Computed values

| Compound | System | Method | Remark | Result |
|---|---|---|---|---|
| free-standing monolayer 2H-MoS₂ with V replacing Mo beside a missing S atom | - | r2SCAN+rVV10 | such values missed their lab check | (-/2-) thermodynamic transition level above the valence band edge 2.48 eV; (-/2-) thermodynamic transition level below the conduction band edge -0.71 eV; defect level ε(-1/-2) with respect to the vacuum level -3.68 eV |
| an O vacancy in a stack of amorphous SiO2 between W(110) electrodes with 1.8 more O per nm² | 1.7 Å from the electrode's outer plane at interface 1, at a site bonded to 1 Si + 2 W, 8.8×10¹³ per cm² | r²SCAN | one site in one model; not checked against measurements | defect formation energy at the electrode Fermi level, referenced to O₂ molecules 3.96 eV; energy change on transferring O from this site to an interstitial site within the gate metal (negative if favorable) 4.37 eV; energy change on moving this site's O atom to the closer interface (negative if energetically favorable) -0.28 eV |
| free-standing 2H-WS₂ monolayer with Au at the S site | - | rev-vdW-DF2 | - | favored charge state with the Fermi energy at the gap centre 0.00 e |
| gas-phase electron–WF₄Cl collision process yielding the WF₄⁺ fragment ion, a neutral Cl atom and 2 free electrons | - | ωB97M-V//ωB97X-D3(BJ) | not checked against measurements | thermochemical reaction threshold ΔE(0 K) 12.23 eV |